First-principles data

Task: estimate the DFT-PBEsol result for Ga4Mn2Y(101) surface (I4/mmm) (film thickness 4.0 Å).
Answer: density of states within about 0.2 eV of the Fermi level 1.002 states/eV per atom, spin polarisation near the Fermi level -30.20 % and largest spin moment on one atom 3.626 μB

Task: estimate the r²SCAN+SOC result for the (101) surface of HfTaGe (P4/nmm) (10.2 Å film).
Answer: density of states within about 0.2 eV of the Fermi level 0.767 states/eV per atom

Task: estimate the DFT-r2SCAN result for the Re_{Zn} defect in stannite-type ZnCu2GeS4 (1 out of 5) (remark: doubtful: the moment doesn't fit the electron count, so bands are partly filled on this k-mesh).
Answer: net spin moment of the cell 0.779 μB and largest spin moment on one atom 0.118 μB

Q: What does LAK give for BiCa2Na3O6(001) surface (Fddd) (film thickness 10.0 Å)?
A: The electron affinity is 2.29 eV.

Task: estimate the optPBE-vdW result for Ga2Mo3B2 (Immm).
Answer: calculated band gap 0.00 eV

Q: What does DFT-PBEsol give for the neutral Va_{Zr} defect (site 2 of 2) in ZrO2 (C2/m) (periodic cell with 36 atoms) (remark: doubtful: two programs disagree under PBEsol)?
A: The net spin moment of the cell is 4 μB and the largest spin moment on one atom is 0.605 μB.

Task: estimate the DFT-r2SCAN result for the neutral Va_{Fe} defect in FeMnSi2 (P4/mmm) (periodic cell with 32 atoms) (remark: doubtful).
Answer: mean outward shift of the defect site's first shell of neighbours -0.041 Å and largest shift of a host atom 0.041 Å

Task: estimate the rVV10 result for a sheet of Li2PdBr6 (P-31m) (2 layers).
Answer: electron affinity 6.02 eV